Computed values

Crystal; Symmetry; Theory; Result
orthorhombic GaSm₃S₆; Cmc2₁; r2SCAN meta-GGA; "ρ 4.91 g/cm^3; signed distance to the hull of all other phases (positive above) -15 meV/atom"
Fe5Zn4; I4/mmm; r2SCAN meta-GGA; "ρ 7.97 g/cm^3; signed distance to the hull of all other phases (positive above) 33 meV/atom; E_coh 3.22 eV atom⁻¹; D(EF) 0.56 per eV per atom"
rhombohedral ordered HoTe₀.₂S₀.₈; R3̄m; r2SCAN+rVV10; "ρ 8.27 g/cm^3; signed distance to the hull of all other phases (positive above) 30 meV/atom; D(EF) 0.48 per eV per atom"
orthorhombic Zr₃CBi; Cmcm; r2SCAN meta-GGA; "ρ 8.42 g/cm^3; signed distance to the hull of all other phases (positive above) -42 meV/atom; E_coh 6.11 eV atom⁻¹; D(EF) 0.45 per eV per atom"